[PET-MAD-S 1.6 (machine-learned potential)] Li2PbWO6 in #83: wavenumber of the lowest-lying optical phonon at the Brillouin zone centre (negative if imaginary) = -285.3 cm^-1
[r²SCAN] Ta2Co in #140: D(E) averaged from about 0.2 eV below to about 0.2 eV above EF = 0.854 states/eV per atom